DFT results

At the PBE level, hafnium zirconium molybdenum nitride (Hf$_2$Zr$_3$MoN$_6$) (space group Cm) (-2.25% biaxial strain in the (100) plane, other dimensions held) shows a density of states within about 0.4 eV of the Fermi level of 0.349 states/eV per atom, an energy relative to the unstrained cell of 24.39 meV/atom and a mean in-plane stress, positive in tension of -15.53 GPa. At the PET-OMat-S (machine-learned potential) level, chromium tungsten nitride (Cr$_2$W$_3$N$_5$) (space group P-6m2) shows a bulk modulus of 232 GPa. According to PBE, strontium titanium tin oxide (Sr$_2$TiSnO$_6$) (space group Fm-3m) (+1% biaxial strain in the (110) plane, other dimensions held) has an energy relative to the unstrained cell of 2.664 meV/atom and a mean in-plane stress, positive in tension of 3.558 GPa. At the rev-vdW-DF2 level, HfWS$_2$Te$_2$ (space group P-6m2) shows a lattice constant a of 3.527 Å, a lattice constant c of 13.07 Å, a density of 8.040 g/cm³, a mean distance to the nearest neighbour of 2.655 Å, a shortest distance from Hf to its first shell of neighbours of 2.567 Å and a longest distance from Hf to its first shell of neighbours of 2.567 Å.